Simulation summary

We ran DFT (PBEsol) on CsBe4P3 (P4/mmm) and found that its E_f is -0.4 eV/atom.
We ran DFT (LDA) on W2IrNi (Pmm2) and found that its E_f is -0.2 eV/atom.
When Ti2PdAu (Fm-3m, no. 225) is calculated with DFT (PBEsol), the E_f is -0.4 eV/atom.
We ran DFT (PBEsol) on Pd10ZnIn (C2/m, no. 12) and found that its E_f is -0.3 eV/atom.